First-principles data

* bare (10-10) face of beta-Si3N4, Si atom (in SiH3; bonded to 3 H, and to N of the surface) of reacted SiH4 (split into SiH3 (on N) and H (on Si)), surface coverage 0.76 nm⁻²: r²SCAN on r²SCAN+rVV10 geometries (remark: other products may be lower) Bader effective charge of silicon in the ground state 2.73 e, Bader atomic charge q(Si) in the core-hole final state, hole charge counted 2.06 e, adsorbate Bader electron gain in the core-hole state (overstates charge transfer) 0.36
* reaction Ti(N(CH3)2)2Cl2(g) + 2 Al(CH3)3(g) + 3/2 H2(g) → TiAl(s) + Al(CH3)Cl2(g) + 2 CH3NCH2(g) + 5 CH4(g): rev-vdW-DF2 (remark: this method missed its lab check, putting depositions too far uphill) E_elec(products) − E_elec(reactants) -0.21 eV, reaction Gibbs energy at 200 °C with all gaseous species at partial pressures of 1 bar -1.93 eV, reaction Gibbs energy at 300 °C with all gaseous species at partial pressures of 1 bar -2.30 eV, reaction Gibbs energy at 400 °C with all gaseous species at partial pressures of 1 bar -2.66 eV
* Ru (P6_3/mmc), Si-Si pair (Si on Ru's site), supercell with 96 lattice sites: PBEsol on rescaled r²SCAN geometries (remark: the same calculation in r2SCAN missed its lab check on indium's pairs in Cu and Ag; the interaction reaches far, so further shells and periodic images may matter) binding energy E_b in the most energetically favorable arrangement identified (positive values indicate attraction) 0.088 eV
* monoclinic HfO2 (P21/c), Ba on Hf's site next to C on O's site, in its lowest form at each charge: HSE06 (remark: not checked against measurements) relaxation volume in charge state +2 with the Fermi level at the valence band maximum 18.1 Å^3, relaxation volume at charge +2, Fermi level at the bottom of the conduction band 18.2 Å^3, linear strain dependence of the formation energy under in-plane biaxial tension on (001), defect charge +2, Fermi level pinned at the valence band edge -237 meV/%, slope of defect formation energy vs. tensile strain, uniaxial stress along [100], charge +2, Fermi level at the valence band edge -35 meV/%
* an NbOI2-type monolayer of NbOClI (Cl and I on alternate bridges, with the metals paired across Cl), uniform polarization reversal at fixed lattice: r2SCAN (remark: not checked against measurements) switching barrier 22.00 meV per 8-atom cell
* gaseous SiFI, name: fluoroiodosilylene: binary-encounter-Bethe (BEB) theory on G0W0 levels//ωB97X-D3(BJ) (remark: not checked against measurements) ⟨σ_ion v⟩ for Maxwellian electrons at kT_e = 2 eV 4.5e-16 m³/s, ⟨σ_ion v⟩ for Maxwellian electrons at kT_e = 3 eV 3.3e-15 m³/s, ⟨σ_ion v⟩ for Maxwellian electrons at kT_e = 5 eV 1.8e-14 m³/s, ⟨σ_ion v⟩ for Maxwellian electrons at kT_e = 10 eV 8.2e-14 m³/s
* Al8SbAs7 (F-43m), Ge-on-Al substitution (Ge_Al), ordered-alloy host, Wyckoff position 16e, coordinated by 3 As and 1 Sb (mean bond length 2.49 Å), elemental reservoirs: HSE06 (remark: not checked against measurements) formation energy for E_F in the middle of the band gap 1.19 eV, preferred defect charge q with the electron chemical potential at mid-gap 1 e, defect formation energy at the valence band maximum (q = +1) 0.36 eV, defect formation energy at the valence band maximum (q = 0) 1.93 eV
* intermediate in the aqueous oxidation of the Si-C bond of Si(OSiH3)2(OH)-CH3 (a cluster model of a low-k organosilicate) by H2SO5, 3 further explicit waters, etchant at 1 mol/L, its parts already together, multistep oxidation; at this point: adduct: B3LYP-D4/C-PCM distance between the central Si and the leaving C 1.853 angstrom
* alpha-Al2O3 (R-3c), Ga on Al's site next to Hf on Al's site, in its lowest form at each charge: r2SCAN (remark: not checked against measurements) relaxation volume in charge state -1 with the Fermi level at the valence band maximum 21.5 Å^3, relaxation volume at charge -1, Fermi level at the bottom of the conduction band 13.6 Å^3, linear strain dependence of the formation energy under in-plane biaxial tension on (001), defect charge -1, Fermi level pinned at the valence band edge -708 meV/%, slope of defect formation energy vs. tensile strain, uniaxial stress along [100], charge -1, Fermi level at the valence band edge -250 meV/%
* wurtzite ZnO (P63mc), K on Zn's site, charge -1, no free-carrier scattering, 1e20 defects/cm³: HSE06 (partly with r²SCAN force constants) + T-matrix and Boltzmann transport (remark: the same calculation in r2SCAN missed its lab check on dopants that give free carriers) average inverse relaxation time for phonon-defect scattering at 1.5 THz (mass term only) 0.12 ns⁻¹, average inverse relaxation time for phonon-defect scattering at 2 THz (mass term only) 0.40 ns⁻¹, average inverse relaxation time for phonon-defect scattering at 3 THz (mass term only) 3.7 ns⁻¹, average inverse relaxation time for phonon-defect scattering at 4 THz (mass term only) 12 ns⁻¹
* Y2Si2O7 in the amorphous state, reaction Y-O + NH3 → Y-NH2 + H-O of one molecule with one Y-O bond, at one representative 2.37 Å Y–O bond, attacked Y coordinated by 7 O, leaving O by 1 Si and 2 Y at 87° and 129° to that bond: r²SCAN+rVV10 (remark: this method missed its lab check on reaction energies; a learned potential made the glass; other bonds change too; the search is unsure in glasses with a metal; the attacked bond doesn't fully break) ΔG of reaction at 25 °C, 1 bar per gas 2.44 eV, ΔG of reaction at 400 °C, 1 bar per gas 3.09 eV, ΔG of reaction at 900 °C, 1 bar per gas 3.92 eV
* W(110) (clean), band of the antisymmetric C-H stretch of CH3 bonded to N (mixed with the C-H stretch of CH3 bonded to Si and W; 2 modes per cell) at the reacting site after the step SiMe3(NMe2) → SiMe3* + NMe2*, lateral cell size 1.1 nm²: rev-vdW-DF2 (remark: such values missed their lab check in r2SCAN+rVV10; the product may have lower forms) harmonic vibrational frequency (intensity-weighted average) 2939 cm⁻¹
* La/V co-substituted anatase TiO2 with 1 La and 1 V on the Ti sublattice per 16 f.u., lowest-energy configuration in the search, zero-stress geometry, symmetry P1, a ≤ b along the parent anatase axes, single-domain crystal at constant strain, 0 K: LDA (remark: the same calculation in r2SCAN+rVV10 missed its lab check; the cell is polar, so this may be a frozen ferroelectric's response) a-axis relative permittivity between −1 and +1 MV/cm 90.8, induced polarization along the a axis at 1 MV/cm for the stiffer field polarity 6.52 μC/cm², energy storage density at 1 MV/cm along the a axis, in the stiffer sense 2.78 J/cm³, P(1 MV/cm) − P(0) along a in the softer sense 9.39 μC/cm², stored energy density at 1 MV/cm along a (softer field polarity) 2.93 J/cm³
* α-cristobalite SiO2(101) with 2.4 OSiMe3 and 2.4 OH per nm², one impact of a neutral 50 eV Ar atom, incident along the normal, on a line that passes 1.79 Å from H 0.4 Å above the top and 1.19 Å from H 0.1 Å below the top, slab at 0 K, depths below the host's highest atom, negative above it: r²SCAN molecular dynamics (remark: one trajectory, not a mean) net potential-energy increase ΔE_p after 423 fs 15.99 eV
* clean GaN(10-10) surface, etch step ClF3(g) → ClF (on 1 N) + 2 F (each on 1 Ga) (ClF3 breaking its Cl-F bond), periodic slab with a lateral area of 0.99 nm²: HSE06-D3(BJ)//r²SCAN+rVV10 calculated E_g of the thin slab before reaction, surface states included 2.82 eV, highest occupied level of the slab relative to the vacuum level before reaction -6.32 eV, vacuum-aligned LUMO level of the starting slab -3.50 eV
* an N dangling bond (backed by two Ga and one Al) with added H near the interface of Si3N4 on the polar faces of Al0.25Ga0.75N, 1.0 Å into the Al0.25Ga0.75N from interface 2, the N face, (000-1), of Al0.25Ga0.75N against Si3N4: HISS (remark: one site in one model; the defect moves or rebonds away from this site; a lower structure may be missing; a form with H as a separate proton is probably lower; not checked against measurements) H binding energy E_b (free-atom reference, E_F at the Al0.25Ga0.75N VBM, positive = bound) 2.01 eV